* F3 H1 O1 Si1 in C222_1, no. 20: r²SCAN+rVV10 theoretical density 3.29 g/cc, cohesive energy of the solid 4.88 eV atom⁻¹
* TlNdTe2 in R-3m: r2SCAN meta-GGA ion-clamped dielectric constant 9.05
* Cd1 Mg2 Sb2 in P3m1, no. 156: HSE06 hybrid DFT calculated energy gap 0.16 eV
* C2 Ir1 La1 in Amm2, no. 38: phonons alone in PBEsol, at 300 K electron mean free path λ (300 K) 6.8 nm
* Cu1 Na3 S6 Sn2 in P6_3, no. 173: r2SCAN meta-GGA heat of formation -0.83 eV atom⁻¹
* Bi2 Cd1 O9 Ta2 in I4/mmm, no. 139: r2SCAN meta-GGA electron effective mass for density of states calculations 0.46 m₀, smallest principal value of the conduction-band effective mass tensor 0.34 m₀, heaviest principal electron mass 1.05 m₀, splitting between the lowest and next conduction bands at the conduction band minimum 0.78 eV, density of states effective mass of holes m_dh 6.61 m₀, m_h* along the lightest direction 1.87 m₀
* ordered TiNI0.5Br0.5 in Pmm2, no. 25: r2SCAN meta-GGA theoretical density 4.50 g/cc, energy above the convex hull of competing phases 6 meV atom⁻¹, cohesive energy of the solid 5.07 eV atom⁻¹
* Au3 K3 Sb2 in R-3m, no. 166: HSE06 hybrid DFT calculated energy gap 1.39 eV
* Li1 O4 Re1 in P-42_1m, no. 113: r2SCAN meta-GGA theoretical density 6.61 g/cc, energy above the convex hull of competing phases 89 meV atom⁻¹, cohesive energy of the solid 5.32 eV atom⁻¹ [observed: Li1 O4 Re1 (phase not stated): density 4.61 g/cm³]
* K2SnTe5 in I4/mcm: r²SCAN+rVV10 calculated Kane energy at the minimum direct band gap 0.00 eV
* NbIrGe in Pnma: r2SCAN meta-GGA theoretical density 12.70 g/cc, energy above the convex hull of competing phases 141 meV atom⁻¹, cohesive energy of the solid 6.38 eV atom⁻¹, total density of states (TDOS) at E_F 0.20 per eV per atom
* ordered LiIn1.5Al0.5 in Pmma, no. 51: r2SCAN meta-GGA solar absorptance of a flat surface 28 %, plasmonic quality factor −ε_1/ε_2 at 250 nm 2.75, reflectivity R(λ = 250 nm) 79 %, visible light transmission (VLT) at 10 nm film thickness 10 %, absolute reflectance anisotropy between polarizations at 250 nm 3 points